Calculated properties

| formula | symmetry | system | method | adsorption energy of intact H2 (RPBE) [eV] |
|---|---|---|---|---|
| Fe2Ga | P-3m1 | (01-11) surface | RPBE | -0.12 |
| Nb4S4Ta | I4/m | (110) surface plane | RPBE | -0.14 |
| Ge2Hf | I41/amd | (116) surface plane | RPBE | -0.22 |
| CdRhSn | Fddd | (011) surface plane | RPBE | -0.11 |
| NdMo6As2S6 | R-3 | (11-20) surface | RPBE | -0.23 |